DFT-HSE06 predicts that AlAuInSc (space group Pmmm) has a lowest zone-center optical phonon frequency (negative if imaginary) of 51.62 cm^-1. DFT-r2SCAN gives In3O2 (space group R-3m) a lowest zone-center optical phonon frequency (negative if imaginary) of -59.58 cm^-1. r2SCAN+D3(BJ) gives ordered ScSi0.5Ge0.5S3 (space group R3) a lowest zone-center optical phonon frequency (negative if imaginary) of 106.3 cm^-1. DFT-r2SCAN predicts that MgAl (space group P4/mmm) has a lowest zone-center optical phonon frequency (negative if imaginary) of 216.2 cm^-1.